Simulation summary

Compound & System & Functional & Remark & Gibbs energy of reaction at 25 °C [kJ/mol] \\
\hline
aqueous-phase reaction between H$_2$O and Ge(SiH$_3$)$_2$(OSiH$_3$)$_2$ forming Ge(OH)(SiH$_3$)(OSiH$_3$)$_2$ and SiH$_4$ & undissociated molecules at 1 mol/L in pure water, no explicit solvent & DLPNO-CCSD(T)/CBS//B3LYP-D4 plus ωB97M-V/SMD solvation & checked against only a few measurements & -37.1 \\